Calculated properties

Hf2RhZr in No. 123, +1.6% uniaxial strain along [110], other dimensions held by SG4 => lowest optical phonon frequency at Γ (imaginary shown as negative) 77.62 cm-1
Mg2Zn2STe3 in Pmm2, on the lattice of Mg2Cd2STe3 by PBEsol0+SOC => lowest optical phonon frequency at Γ (imaginary shown as negative) 34.79 cm-1